At the LAK on r2SCAN geometries level, an O atom (bonded to 2 Ga and 1 Zn; 3.83 Å from the defect) at an O vacancy holding one H (charge -1; as H on metal; the missing O was bonded to 2 Ga and 1 Zn; nearest metals Ga at 1.6 Å, Zn at 1.6 Å, Ga at 1.9 Å, Zn at 3.6 Å and Ga at 3.8 Å) in amorphous InGaZnO4 (remark: such values missed their lab check; a learned potential made the glass; metals trap two of the electrons, and in HSE06 such forms are almost never as stable as charge +1; includes a lasting rearrangement of the glass) shows a quadrupole coupling C_Q of ¹⁷O of 4.28 MHz.